Computed values

Task: estimate the DFT (PBEsol) result for the point defect V<sub>W</sub><sup>×</sup> in TaW<sub>2</sub>Si<sub>6</sub> [C2/m] (27-atom supercell).
Answer: density of electronic states g(E) within roughly 0.4 eV on either side of the Fermi level 0.259 states/eV per atom

Q: What does DFT (PBEsol) give for WMoN<sub>2</sub> [P3m1]?
A: The density of electronic states g(E) within roughly 0.4 eV on either side of the Fermi level is 0.375 states/eV per atom.

Task: estimate the DFT (PBE) result for the point defect V<sub>Si</sub><sup>×</sup> (next to 4 Co, 3 Ni and 6 Si) in CoNiSi<sub>2</sub> [P2<sub>1</sub>] (32-atom supercell).
Answer: density of electronic states g(E) within roughly 0.4 eV on either side of the Fermi level 0.351 states/eV per atom

Task: estimate the DFT-LDA result for Ti<sub>4</sub>Co<sub>7</sub>Ge<sub>6</sub> [Im-3m] (remark: doubtful).
Answer: density of electronic states g(E) within roughly 0.4 eV on either side of the Fermi level 0.651 states/eV per atom

Q: What does DFT (PBEsol) give for Pt<sub>6</sub>ZnAl [P4/mmm]?
A: The density of electronic states g(E) within roughly 0.4 eV on either side of the Fermi level is 0.678 states/eV per atom.

Task: estimate the r2SCAN meta-GGA result for Hf<sub>2</sub>Zr<sub>3</sub>VN<sub>6</sub> [C2].
Answer: density of electronic states g(E) within roughly 0.4 eV on either side of the Fermi level 0.370 states/eV per atom

Q: What does DFT-LDA give for Mg substituting for In in Ag6InSn [Pmm2] (1 in 4)?
A: The density of electronic states g(E) within roughly 0.4 eV on either side of the Fermi level is 0.300 states/eV per atom.

Q: What does DFT (PBE) give for the point defect Rh<sub>Ru</sub><sup>×</sup> in RuRhAl<sub>2</sub> [P4/mmm] (32-atom supercell) (remark: doubtful)?
A: The density of electronic states g(E) within roughly 0.4 eV on either side of the Fermi level is 0.335 states/eV per atom.

Q: What does DFT (PBEsol) give for a neutral C vacancy in Ti2GaC MAX phase [P63/mmc] (32-atom cell)?
A: The density of electronic states g(E) within roughly 0.4 eV on either side of the Fermi level is 0.471 states/eV per atom.

Task: estimate the DFT (PBEsol) result for a neutral P-on-As antisite in CaFe2PAs [I4mm] (25-atom cell).
Answer: density of electronic states g(E) within roughly 0.4 eV on either side of the Fermi level 0.536 states/eV per atom

Q: What does DFT (PBE) give for NiAs-type chromium antimonide?
A: The density of electronic states g(E) within roughly 0.4 eV on either side of the Fermi level is 0.573 states/eV per atom, the degree of spin polarisation around E<sub>F</sub> is 33.81 % and the maximum local spin moment is 2.839 μB.
Experiment gives CrSb (P63/mmc) an ordered moment of 2.7 μB (hexagonal, for Cr, neutron diffraction).

Q: What does DFT (PBEsol) give for the point defect Ti<sub>Hf</sub> in HfNbAlC [P-3m1] (1 in every 8 substituted)?
A: The density of electronic states g(E) within roughly 0.4 eV on either side of the Fermi level is 0.345 states/eV per atom.

Task: estimate the optB88-vdW result for a neutral I vacancy in FeI2 [P-3m1] (24-atom cell).
Answer: density of electronic states g(E) within roughly 0.4 eV on either side of the Fermi level 0.733 states/eV per atom, degree of spin polarisation around E<sub>F</sub> -34.21 %, total spin moment per cell 0.829 μB and maximum local spin moment 3.459 μB

Task: estimate the DFT (PBEsol) result for the point defect V<sub>C</sub><sup>×</sup> in Ge<sub>3</sub>C [R3m] (28-atom supercell).
Answer: density of electronic states g(E) within roughly 0.4 eV on either side of the Fermi level 0.192 states/eV per atom

Task: estimate the r2SCAN+SOC result for Sb substituting for Si (next to 4 Si and 4 Ti) in ZrTi3Si8 [Amm2] (1 in 24).
Answer: density of electronic states g(E) within roughly 0.4 eV on either side of the Fermi level 0.306 states/eV per atom

Q: What does DFT (PBEsol) give for NbW<sub>2</sub>O<sub>8</sub> [Amm2]?
A: The density of electronic states g(E) within roughly 0.4 eV on either side of the Fermi level is 0.170 states/eV per atom.

Task: estimate the r2SCAN+rVV10 result for the point defect Ag<sub>Au</sub> in eta-AuSn<sub>4</sub> [Ccce] (dopant: Ag, 16.7%).
Answer: density of electronic states g(E) within roughly 0.4 eV on either side of the Fermi level 0.368 states/eV per atom

Q: What does DFT (PBEsol) give for VCo<sub>2</sub>Sn [Fm-3m] (remark: doubtful)?
A: The density of electronic states g(E) within roughly 0.4 eV on either side of the Fermi level is 0.915 states/eV per atom and the degree of spin polarisation around E<sub>F</sub> is 46.35 %.

Q: What does optB88-vdW give for SnGeSi [P3m1]?
A: The density of electronic states g(E) within roughly 0.4 eV on either side of the Fermi level is 0.052 states/eV per atom.

Task: estimate the DFT (PBE) result for MoRu [P-6m2] (biaxially strained by +1.6% in the (0001) plane).
Answer: density of electronic states g(E) within roughly 0.4 eV on either side of the Fermi level 0.991 states/eV per atom

Q: What does r2SCAN+D3(BJ)-ATM+SOC give for the point defect V<sub>Si</sub><sup>×</sup> (site 4 of 6) in HfZrTi<sub>2</sub>Si<sub>8</sub> [Amm2] (36-atom supercell)?
A: The density of electronic states g(E) within roughly 0.4 eV on either side of the Fermi level is 0.267 states/eV per atom.

Task: estimate the DFT (PBEsol) result for Co2CuS4 [Fd-3m].
Answer: density of electronic states g(E) within roughly 0.4 eV on either side of the Fermi level 0.485 states/eV per atom and enthalpy of mixing ΔH<sub>mix</sub> from the Fd-3m end members Co<sub>3</sub>S<sub>4</sub> and Cu<sub>3</sub>S<sub>4</sub> -120.0 meV/atom

Task: estimate the DFT-LDA result for the point defect Se<sub>B</sub> in CrB-type niobium monoboride (1 in every 14 substituted).
Answer: density of electronic states g(E) within roughly 0.4 eV on either side of the Fermi level 0.315 states/eV per atom

Q: What does DFT (PBEsol) give for the point defect Co<sub>Fe</sub> in BaFe<sub>2</sub>Al<sub>9</sub> [P6/mmm] (1 in every 4 substituted)?
A: The density of electronic states g(E) within roughly 0.4 eV on either side of the Fermi level is 0.496 states/eV per atom.